[HSE03] pyrite-type plumbic oxide: calculated occupied-unoccupied gap = 0.000 eV
[HSE] tetragonal MoKPO5Cl [P4/nmm], (100) surface, 12.9-Å-thick slab: surface energy per unit area = 0.4 J/m²
[HSE] tetragonal Ni15PtCo4 [P4/mmm]: average DOS within approximately ±0.4 eV of the Fermi level = 0.364 states/eV per atom, spin polarization near the Fermi level = -38.34 %, largest atomic spin magnetic moment = 2.251 μB
[r2SCAN+rVV10] tetragonal AlAu2Ti [P4/mmm], (110) surface, 8.6-Å-thick slab (remark: doubtful: it includes the strain energy of another functional's geometry): surface energy per unit area = 1.4 J/m²
[r²SCAN] TiPd7 [I4/mmm], (100) surface, 9.7 Å film: calculated band gap = 0.0 eV
[mBEEF] triclinic AlGa4P2As3 [P1], neutral phosphorus monovacancy (next to 4 Ga), 30-site supercell, all Δμ = 0 relative to the elemental phases (remark: doubtful: it includes the strain energy of another functional's geometry): defect formation energy = 3.8 eV
[GGA-PBEsol] monoclinic Pd2La2Mg3 [C2/m], (100) surface, 14.4-Å-thick slab: work function φ = 3.0 eV
[GGA-PBEsol] FeCo2Ga [Fm-3m], Nb substituting for Fe, 1 in 8: cell length a = 5.672 Å, average bond length at the dopant site (8 nearest neighbors) = 2.493 Å, relative change in mean atomic volume = 1.887 %